Crystal & System & Functional & Remark & Result \\
\hline
InGaZnO4 (amorphous, low density, 5.24 g/cm³) & Zn atom (neighbours O at 1.88 and 2.19 Å; H at 1.68 Å; nearest metal Ga at 2.54 Å; 1.68 Å from the defect) at an O vacancy holding one H (charge 0; as H on metal; the missing O was bonded to 1 In and 2 Zn; nearest metals Zn at 1.9 Å, In at 2.4 Å, Zn at 2.9 Å, Ga at 3.1 Å and Ga at 3.4 Å) & HSE06 on r²SCAN geometries & a learned potential made the glass; the structure isn't a minimum in HSE06; this form is never the stable one in HSE06 & spin-up minus spin-down s-electron count in the atomic PAW sphere 0.078 electrons; α minus β p-electron population in the atom's PAW sphere 0.083 electrons; d-projected spin population within the atomic PAW sphere 0.005 electrons \\
(101) surface of α-cristobalite SiO2 with a single-silanol density of 4.9 nm⁻² & ordered monolayer of the silanetriol C4H12O3Si (O-H* + R-Si(OH)3 → O-Si(OH)2R* + H2O, R = butyl), 2.45 molecules per nm², 1 per cell & rev-vdW-DF2 & this kind of calculation missed its lab check; the silanes aren't cross-linked & monolayer height, measured from the uncoated surface's highest atom to the molecules' highest atom with H omitted 3.7 Å \\